First-principles data

Crystal	Symmetry	Method	Calculated E_g [eV]	lab value
magnesium selenite (MgSeO₃)	Pnma, #62	HSE06	5.61	-
ordered Cd₀.₂₅Zn₀.₇₅BeSe₂	Pm, #6	r²SCAN	2.70	-
RuIr	P4/nmm, #129	r²SCAN	0.00	-
Cd2OS	I-42d	HSE06	1.32	-
Ba₂MgSnTe₄	P2/m, #10	r²SCAN	1.69	-
KSr₇Ir₄Ta₄O₂₄	P1̄, #2	r²SCAN	0.00	-
PdSe2O5	C2/c	GW (G0W0@r²SCAN)	2.97	-
Li₃In₃SiTe₄Se₄	P4̄, #81	HSE06	2.78	-
L21 Fe₂TiGe	-	HSE06	1.77	-
Rb2Mg2BrCl5	P4/mmm	evGW0	6.95	-
Bi2O3	Fd-3m	G0W0 with spin-orbit coupling	3.89	Bi2O3 (β): band gap 2.75 eV (powder, particles about 150 nm)
Bi₂Mg₁₅Te₁₂	R3̄, #148	HSE06	2.42	-